Q: What does TPSS give for Hf2CAs (space group R3m)?
A: The density of states within about 0.2 eV of the Fermi level is 0.592 states/eV per atom and the mean Fermi velocity is 4.054 10⁵ m/s.

Q: What does SCAN give for L12 Pt3In (space group Pm-3m, #221)?
A: The density of states within about 0.2 eV of the Fermi level is 0.665 states/eV per atom and the mean Fermi velocity is 4.122 10⁵ m/s.

Task: estimate the DFT (PBEsol) result for WCu2Ni (space group P4/mmm, #123) (at the lattice parameters of WRu2Ni).
Answer: density of states within about 0.2 eV of the Fermi level 1.295 states/eV per atom, mean Fermi velocity 2.081 10⁵ m/s, spin polarisation near the Fermi level -23.75 % and largest spin moment on one atom 0.882 μB

Task: estimate the r²SCAN+SOC result for YZrCu2Sn2 (space group P-6m2, #187).
Answer: density of states within about 0.2 eV of the Fermi level 0.342 states/eV per atom

Task: estimate the HISS result for Zr6GaSi (space group Pm-3, #200).
Answer: density of states within about 0.2 eV of the Fermi level 1.025 states/eV per atom

Task: estimate the N12 result for LuAuGe (space group P63mc).
Answer: density of states within about 0.2 eV of the Fermi level 0.185 states/eV per atom

Q: What does DFT (PBEsol) give for TaTi2Ru (space group P4/mmm)?
A: The density of states within about 0.2 eV of the Fermi level is 0.884 states/eV per atom, the mean Fermi velocity is 4.042 10⁵ m/s, the shear modulus (Hill average) is 80.59 GPa, the Young's modulus (Hill average) is 211.4 GPa, the elastic constant C11 is 335.6 GPa and the elastic constant C12 is 121.8 GPa.

Q: What does PBEsol+SOC give for HfV4Mo3 (space group P4/mmm, #123)?
A: The density of states within about 0.2 eV of the Fermi level is 1.242 states/eV per atom.

Task: estimate the r2SCAN meta-GGA result for Nb6InSn (space group Pm-3) (+1% uniaxial strain along [001]).
Answer: density of states within about 0.2 eV of the Fermi level 1.404 states/eV per atom, energy relative to the unstrained cell 0.207 meV/atom and uniaxial stress, positive in tension 0.803 GPa

Task: estimate the DFT (PBEsol) result for FeNi2Te4 (space group C2/m, #12) (2.5 GPa) (remark: doubtful: the average over energy may be far from the value at the Fermi level itself, and can even change the other way).
Answer: density of states within about 0.2 eV of the Fermi level 0.798 states/eV per atom

Q: What does r²SCAN-L give for AuAl (space group P213, #198) (at the lattice parameters of PtAl)?
A: The density of states within about 0.2 eV of the Fermi level is 0.180 states/eV per atom.

Q: What does DFT-LDA give for Sc3Pd2Zn (space group P4/mmm, #123) (remark: doubtful: the average over energy may be far from the value at the Fermi level itself, and can even change the other way)?
A: The density of states within about 0.2 eV of the Fermi level is 0.661 states/eV per atom.